r²SCAN predicts that Au2CuSn3 (P-3m1) has a density of states within about 0.4 eV of the Fermi level of 0.313 states/eV per atom. PBEsol gives Si3C (No. 156) a density of states within about 0.4 eV of the Fermi level of 0.231 states/eV per atom. GFN1-xTB (tight binding) gives SnGe5Si2 (No. 156) a density of states within about 0.4 eV of the Fermi level of 0.105 states/eV per atom. r²SCAN predicts that a P atom occupying a N lattice site in TaN (tantalum nitride) (No. 194) (1 in every 18 substituted) has a density of states within about 0.4 eV of the Fermi level of 0.159 states/eV per atom. r²SCAN predicts that AlGaPSb (No. 160) has a density of states within about 0.4 eV of the Fermi level of 0.025 states/eV per atom. GFN1-xTB (tight binding) gives WZrMo2Se8 (Pmm2) (remark: doubtful: it relaxed to a cell whose proportions differ from the given one's by over 8%) a density of states within about 0.4 eV of the Fermi level of 0.373 states/eV per atom, a shear modulus (Hill average) of 18.71 GPa, a Young's modulus (Hill average) of 49.31 GPa, a highest zone-centre vibration of the computed cell of 281.1 cm⁻¹ and an energy of mixing from WMo3Se8 and WZr3Se8 in the Pmm2 structure of 4.744 meV/atom. PBEsol gives KHg2 (Imma) a density of states within about 0.4 eV of the Fermi level of 0.470 states/eV per atom. PBE predicts that a neutral H interstitial in W2CuAl5 (P4/mmm) (32-atom cell) has a density of states within about 0.4 eV of the Fermi level of 0.190 states/eV per atom. SCAN gives Ta2Ti2ZrN5 (No. 71) a density of states within about 0.4 eV of the Fermi level of 0.437 states/eV per atom. rev-vdW-DF2 gives an Y atom occupying a Zr lattice site in PtZrS2Se2 (No. 156) (1 in every 4 substituted) a density of states within about 0.4 eV of the Fermi level of 0.209 states/eV per atom. r²SCAN predicts that a Hf atom occupying a Nb lattice site in NbTaC (No. 156) (1 in every 9 substituted) has a density of states within about 0.4 eV of the Fermi level of 0.340 states/eV per atom. optB86b-vdW predicts that a Nb atom occupying a Mo lattice site in MoZrS4 (No. 187) (Nb doping level: 25%) has a density of states within about 0.4 eV of the Fermi level of 0.317 states/eV per atom.